Within DFT-HSE06, Cs3Y3USe8 (space group R-3m) is found to have a calculated electronic band gap of 2.4 eV.